First-principles data

* Si: silicon with 1 Al, 1 Si and 1 H added, in charge state +2, structure fb1b72: PBEsol energy relative to the initial configuration 0.00 eV